Calculated properties

1. CO on bare θ-TaN(0001) with an Ta outermost layer, molecularly adsorbed at 1.12 per nm²: rev-vdW-DF2 (remark: the surface is metastable, as it has a lower form) d_min(C_ads-Ta_surf) 2.01 Å